r2SCAN+rVV10 predicts that Ba3MgUS6 (No. 167) has a rms displacement at 298 K (S, c) of 0.090 Å and a rms displacement at 298 K (S, perpendicular to c) of 0.098 Å.

DFT-r2SCAN gives PbFCl-type NdSF a rms displacement at 298 K (Nd, c) of 0.075 Å, a rms displacement at 298 K (Nd, perpendicular to c) of 0.068 Å, a rms displacement at 298 K (S, c) of 0.080 Å, a rms displacement at 298 K (S, perpendicular to c) of 0.076 Å, a rms displacement at 298 K (F, c) of 0.086 Å and a rms displacement at 298 K (F, perpendicular to c) of 0.092 Å.

r2SCAN+rVV10 predicts that Ni2P2Se3S3 (P1) has a rms displacement at 298 K (Ni, a) of 0.088 Å, a rms displacement at 298 K (Ni, b) of 0.089 Å, a rms displacement at 298 K (Ni, c) of 0.117 Å, a rms displacement at 298 K (P, a) of 0.077 Å, a rms displacement at 298 K (P, b) of 0.077 Å and a rms displacement at 298 K (P, c) of 0.102 Å.

DFT-r2SCAN gives Na2Cd(SeO4)2·2H2O (P21/c) a rms displacement at 298 K (O, a) of 0.132 Å, a rms displacement at 298 K (O, b) of 0.139 Å and a rms displacement at 298 K (O, c) of 0.140 Å.

r2SCAN+rVV10 predicts that MgWO4 (C2/c) has a rms displacement at 298 K (Mg, a) of 0.074 Å, a rms displacement at 298 K (Mg, b) of 0.109 Å, a rms displacement at 298 K (Mg, c) of 0.075 Å, a rms displacement at 298 K (W, a) of 0.066 Å, a rms displacement at 298 K (W, b) of 0.074 Å and a rms displacement at 298 K (W, c) of 0.059 Å.

DFT-r2SCAN gives BaSe2O5 (No. 14) a rms displacement at 298 K (Ba, a) of 0.101 Å, a rms displacement at 298 K (Ba, b) of 0.107 Å, a rms displacement at 298 K (Ba, c) of 0.106 Å, a rms displacement at 298 K (Se, a) of 0.095 Å, a rms displacement at 298 K (Se, b) of 0.104 Å and a rms displacement at 298 K (Se, c) of 0.106 Å.

DFT-r2SCAN gives SrRuO3 (Pnma) a rms displacement at 298 K (O, a) of 0.088 Å, a rms displacement at 298 K (O, b) of 0.084 Å and a rms displacement at 298 K (O, c) of 0.082 Å.

r2SCAN+U predicts that LiVO(PO4) (Pnma) has a rms displacement at 298 K (Li, a) of 0.144 Å, a rms displacement at 298 K (Li, b) of 0.125 Å, a rms displacement at 298 K (Li, c) of 0.113 Å, a rms displacement at 298 K (V, a) of 0.066 Å, a rms displacement at 298 K (V, b) of 0.059 Å and a rms displacement at 298 K (V, c) of 0.061 Å.

r2SCAN+rVV10 predicts that InRhF6 (No. 12) has a rms displacement at 298 K (In, a) of 0.072 Å, a rms displacement at 298 K (In, b) of 0.148 Å, a rms displacement at 298 K (In, c) of 0.077 Å, a rms displacement at 298 K (Rh, a) of 0.073 Å, a rms displacement at 298 K (Rh, b) of 0.101 Å and a rms displacement at 298 K (Rh, c) of 0.071 Å.

DFT-r2SCAN predicts that 3R delafossite YCuO2 has a rms displacement at 298 K (Y, c) of 0.109 Å, a rms displacement at 298 K (Y, perpendicular to c) of 0.067 Å, a rms displacement at 298 K (Cu, c) of 0.075 Å, a rms displacement at 298 K (Cu, perpendicular to c) of 0.131 Å, a rms displacement at 298 K (O, c) of 0.079 Å and a rms displacement at 298 K (O, perpendicular to c) of 0.089 Å.

r2SCAN+rVV10 predicts that RhSbS4 (No. 12) has a rms displacement at 298 K (S, a) of 0.089 Å, a rms displacement at 298 K (S, b) of 0.079 Å and a rms displacement at 298 K (S, c) of 0.081 Å.

DFT-r2SCAN gives Li2SrSiO4 (No. 152) a rms displacement at 298 K (Li, c) of 0.098 Å, a rms displacement at 298 K (Li, perpendicular to c) of 0.101 Å, a rms displacement at 298 K (Sr, c) of 0.073 Å, a rms displacement at 298 K (Sr, perpendicular to c) of 0.080 Å, a rms displacement at 298 K (Si, c) of 0.061 Å and a rms displacement at 298 K (Si, perpendicular to c) of 0.065 Å.

r2SCAN+rVV10 gives Mn2SnS6 (C2/m) a rms displacement at 298 K (S, a) of 0.103 Å, a rms displacement at 298 K (S, b) of 0.088 Å and a rms displacement at 298 K (S, c) of 0.100 Å.

r2SCAN+rVV10 gives CsIn7S9 (No. 59) a rms displacement at 298 K (Cs, a) of 0.150 Å, a rms displacement at 298 K (Cs, b) of 0.250 Å, a rms displacement at 298 K (Cs, c) of 0.144 Å, a rms displacement at 298 K (In, a) of 0.108 Å, a rms displacement at 298 K (In, b) of 0.138 Å and a rms displacement at 298 K (In, c) of 0.117 Å.

DFT-r2SCAN gives La3MnFeS7 (No. 173) a rms displacement at 298 K (S, c) of 0.101 Å and a rms displacement at 298 K (S, perpendicular to c) of 0.095 Å.

DFT-r2SCAN predicts that Mn2SnS4 (Cmmm) has a rms displacement at 298 K (Mn, a) of 0.116 Å, a rms displacement at 298 K (Mn, b) of 0.113 Å, a rms displacement at 298 K (Mn, c) of 0.102 Å, a rms displacement at 298 K (Sn, a) of 0.098 Å, a rms displacement at 298 K (Sn, b) of 0.084 Å and a rms displacement at 298 K (Sn, c) of 0.076 Å.

r2SCAN+U predicts that SrMn6O11 (No. 36) has a rms displacement at 298 K (Sr, a) of 0.088 Å, a rms displacement at 298 K (Sr, b) of 0.095 Å, a rms displacement at 298 K (Sr, c) of 0.083 Å, a rms displacement at 298 K (Mn, a) of 0.059 Å, a rms displacement at 298 K (Mn, b) of 0.060 Å and a rms displacement at 298 K (Mn, c) of 0.066 Å.

DFT-r2SCAN predicts that Eu2BrClF2 (No. 99) has a rms displacement at 298 K (F, c) of 0.113 Å and a rms displacement at 298 K (F, perpendicular to c) of 0.104 Å.

DFT-r2SCAN gives Sc2TiO5 (No. 36) a rms displacement at 298 K (O, a) of 0.094 Å, a rms displacement at 298 K (O, b) of 0.073 Å and a rms displacement at 298 K (O, c) of 0.071 Å.

r2SCAN+rVV10 predicts that Cs3Nb2Cl9 (P63/mmc) has a rms displacement at 298 K (Cs, c) of 0.141 Å, a rms displacement at 298 K (Cs, perpendicular to c) of 0.159 Å, a rms displacement at 298 K (Nb, c) of 0.110 Å, a rms displacement at 298 K (Nb, perpendicular to c) of 0.117 Å, a rms displacement at 298 K (Cl, c) of 0.136 Å and a rms displacement at 298 K (Cl, perpendicular to c) of 0.150 Å.

DFT-r2SCAN predicts that LiSrSbS3 (No. 14) has a rms displacement at 298 K (Sb, a) of 0.117 Å, a rms displacement at 298 K (Sb, b) of 0.109 Å, a rms displacement at 298 K (Sb, c) of 0.110 Å, a rms displacement at 298 K (S, a) of 0.130 Å, a rms displacement at 298 K (S, b) of 0.115 Å and a rms displacement at 298 K (S, c) of 0.124 Å.

DFT-r2SCAN gives NdScO3 (No. 62) a rms displacement at 298 K (O, a) of 0.078 Å, a rms displacement at 298 K (O, b) of 0.083 Å and a rms displacement at 298 K (O, c) of 0.079 Å.

DFT-r2SCAN gives Cu2Sc2O5 (Pna21) a rms displacement at 298 K (Cu, a) of 0.068 Å, a rms displacement at 298 K (Cu, b) of 0.096 Å, a rms displacement at 298 K (Cu, c) of 0.067 Å, a rms displacement at 298 K (Sc, a) of 0.070 Å, a rms displacement at 298 K (Sc, b) of 0.065 Å and a rms displacement at 298 K (Sc, c) of 0.071 Å.

DFT-r2SCAN predicts that Eu2HoTaO6 (No. 14) has a rms displacement at 298 K (Ta, a) of 0.059 Å, a rms displacement at 298 K (Ta, b) of 0.057 Å, a rms displacement at 298 K (Ta, c) of 0.056 Å, a rms displacement at 298 K (O, a) of 0.088 Å, a rms displacement at 298 K (O, b) of 0.089 Å and a rms displacement at 298 K (O, c) of 0.089 Å.